DFT results

| Compound | Symmetry | Method | Remark | Energy relative to the Pm phase [meV/atom] |
|---|---|---|---|---|
| Zr2N2O | Pnma | PBEsol | - | -23.95 |
| rhombohedral NbTaCN | No. 160 | r²SCAN | doubtful: it includes the strain energy of another functional's geometry | -52.06 |
| rhombohedral CoRu | No. 166 | RPBE | not the ground state; doubtful: it includes the strain energy of another functional's geometry | 17.31 |
| SiSn | F-43m | r²SCAN | doubtful: it includes the strain energy of another functional's geometry | -22.20 |
| tetragonal NbTaK$_{2}$O$_{6}$ | No. 123 | MACE-MPA-0 (machine-learned potential) | - | 3.78 |
| monoclinic ordered CdSe$_{0.25}$Te$_{0.75}$ | No. 8 | SevenNet-l3i5 (machine-learned potential) | - | 1.07 |
| tetragonal Ge$_{2}$Si | No. 139 | rSCAN | doubtful: it includes the strain energy of another functional's geometry | 596.4 |
| MgCuO2 | P-6m2 | TPSS | doubtful: it includes the strain energy of another functional's geometry | -136.0 |
| hexagonal SiC | No. 187 | SCAN | doubtful: it includes the strain energy of another functional's geometry | 440.4 |
| trigonal ordered In$_{0.75}$Ga$_{0.25}$N | No. 156 | MACE-MPA-0+D3(BJ) (machine-learned potential) | - | 19.39 |
| hexagonal ordered Si$_{0.5}$Ge$_{0.5}$ | No. 194 | PBE+D2 | doubtful: it includes the strain energy of another functional's geometry | 281.1 |
| 2H-GeC | - | AM05 | doubtful: it includes the strain energy of another functional's geometry | -345.7 |
| CdZnS2 | P3m1 | SevenNet-0 (machine-learned potential) | - | 4.08 |
| rhombohedral ordered Mg$_{0.5}$Zn$_{0.5}$O | No. 166 | PBE+D3(BJ) | - | -13.67 |